Calculations on the (100) surface plane of Ti-Ag compound TiAg₄ (space group #87) (film thickness 16.1 Å) with r2SCAN+SOC (remark: doubtful: it includes the strain energy of another functional's geometry) yield a surface energy σ of 1.64 J/m^2.
With r2SCAN+SOC, we obtain for the (101) surface plane of Sr₂BiF₂ (strontium bismuth fluoride) (space group #139) (film thickness 15.5 Å) a surface energy σ of 0.67 J/m^2.
Calculations on the (10-10) surface plane of Pd-Ni compound Pd₅Ni (space group #155) (film thickness 5.4 Å) with hybrid DFT (HSE06) (remark: doubtful: it includes the strain energy of another functional's geometry) yield a surface energy σ of 1.40 J/m^2.
With MS-B86bl, we obtain for the (110) surface plane of TaWMoSi₆ (tantalum tungsten molybdenum silicide) (space group #107) (film thickness 9.1 Å) (remark: doubtful: it includes the strain energy of another functional's geometry) a surface energy σ of 2.36 J/m^2.